1. F-terminated amorphous HfO2 (6.7 F nm⁻²), bis(cyclopentadienyl)ruthenium adsorbed, slab cell with a surface area of 1.19 nm²: transition-state theory on r2SCAN+rVV10 (remark: not checked against measurements; one patch of a glass that a learned potential made; the slab has a lower form) activation energy for molecular desorption from the Arrhenius equation at 250 °C 1.00 eV, log10 of the prefactor of molecular desorption in s⁻¹ at 250 °C 16.8, log10 of the rate coefficient for molecular desorption in s⁻¹ at 150 °C 4.8, log10 of the rate coefficient for molecular desorption in s⁻¹ at 250 °C 7.1, log10 of the rate coefficient for molecular desorption in s⁻¹ at 350 °C 8.7, log10 of the rate coefficient for molecular desorption in s⁻¹ at 450 °C 9.7